We ran SevenNet-0 (machine-learned potential) on TiWN (No. 12) and found that its formation enthalpy is -0.85 eV/atom.